* CdPbSeTe(11-20) surface (R3m), 4.4 Å thick film: HSE theoretical energy band gap 2.73 eV
* Hg2PBr (R3m), (11-20) surface, 8.6 Å film: GGA-PBE theoretical energy band gap 1.21 eV